First-principles data

formula, system, method, remark, dipole moment [D]
gaseous MoCl2(CO), name: carbonyldichloromolybdenum, ωB97M-V without VV10//ωB97X-D3(BJ), a ground state's spin is unsure, 2.09
gaseous OsF2, name: osmium difluoride, ωB97M-V without VV10//ωB97X-D3(BJ), -, 0.01